Simulation summary

| compound | space group | system | method | VBM depth below vacuum [eV] |
|---|---|---|---|---|
| Ca2NI | R-3m | (11-20) surface, 3.8 Å film | GGA-PBEsol | 3.4 |
| Al2PAs | R3m | (11-20) surface, 9.9 Å film | GGA-PBE | 5.6 |
| orthorhombic AlIn2As2Sb(010) slab | Imm2 | thickness t = 8.6 Å | GGA-PBEsol | 4.7 |
| orthorhombic ZnHg2Te3(010) slab | Imm2 | thickness t = 6.9 Å | PBE+D3 | 4.9 |